Simulation summary

PBEsol predicts that a TmHg(110) slab (space group Pm-3m) (5.2 Å thick) has a mean distance to the nearest neighbour of 3.082 Å, a distance between the film's outermost nuclei of 2.544 Å and a shortest distance between two atoms of 3.082 Å.
r2SCAN predicts that a RbBeI3(001) slab (space group C2/m) (6.0 Å thick) has a theoretical band gap of 4.8 eV.
rev-vdW-DF2 gives Sc2CS (space group P63/mmc) (remark: doubtful: it includes the strain energy of another functional's geometry) an energy of formation of -1.5 eV per atom.
PBEsol predicts that a Fe3As(0001) slab (space group P63/mmc) (4.2 Å thick) has a net moment of 1.6 μB per atom.
r2SCAN gives rhombohedral Y2Fe17N3 (space group R-3m) a density of states within about 0.4 eV of the Fermi level of 0.467 states/eV per atom, a spin polarisation near the Fermi level of -18.49 % and a largest spin moment on one atom of 3.022 μB.
LDA (VWN) gives silicon incorporated on the germanium sublattice (Si_Ge) in TiCu2Ge (space group P4/mmm) (with 25% silicon) a density of states within about 0.4 eV of the Fermi level of 0.582 states/eV per atom.
HSE06 predicts that the neutral helium interstitial (He_i) in Pt3Pd13 (space group Amm2) (32-atom supercell) has a density of states within about 0.4 eV of the Fermi level of 1.159 states/eV per atom.
PET-MAD-S 1.6 (machine-learned potential) gives a TlHfSe2Cl(001) slab (space group P21/m) (8.5 Å thick) a surface energy of 0.1 J/m².
r2SCAN predicts that an Y2CoMnO6(010) slab (space group P21/c) (8.3 Å thick) has a work function of 5.0 eV.
LDA gives a neutral vacancy on the chlorine sublattice (V_Cl) (1-fold site) in MnGe2Cl6 (space group C2/m) (relative to the pure elements, supercell of 27 atoms) (remark: doubtful: it includes the strain energy of another functional's geometry) a defect formation energy of 3.8 eV.
optB88-vdW gives the (010) surface of Cd4ZnSe2Te3 (space group Imm2) (8.8 Å film) a theoretical smallest direct gap of 1.362 eV.
PET-MAD-S 1.6 (machine-learned potential) predicts that ordered Ba2Sn0.5Ge0.5P2 (space group P21) has a bulk modulus of 38 GPa.